Computed values

Cu23O12 (P222) by r2SCAN → heat of formation -0.48 eV atom⁻¹
Tl2ZrO5 (Pnma) by r2SCAN → heat of formation -1.83 eV atom⁻¹
GeSiSe4 (I-4) by r2SCAN → heat of formation -0.40 eV atom⁻¹
LaCuO2 (P21/m) by r2SCAN+U+rVV10 → heat of formation -2.41 eV atom⁻¹
Li2TiS3 (C2/m) by r2SCAN+rVV10 → heat of formation -1.57 eV atom⁻¹
ScAlF6 (R-3) by r2SCAN → heat of formation -4.07 eV atom⁻¹
Co2TaSbO6 (P21) by r2SCAN+U+rVV10 → heat of formation -1.88 eV atom⁻¹
YAg2Sn5Te8 (I4/mmm) by r2SCAN → heat of formation -0.40 eV atom⁻¹
Hf4Nb8InSi12Sb8Te4 (Cmmm) by r2SCAN+rVV10 → heat of formation -0.56 eV atom⁻¹
BaSc3S4 (I4/mmm), no spin by r2SCAN → heat of formation -1.88 eV atom⁻¹
magnesium molybdate (R-3) by r2SCAN+rVV10 → heat of formation -2.43 eV atom⁻¹; vs expt.: MgMoO4 (C2/m): formation enthalpy = -1400.8 kJ/mol, or -2.4197 eV/atom (298 K)
Mg14CdPb (P-3m1) by r2SCAN → heat of formation 0.00 eV atom⁻¹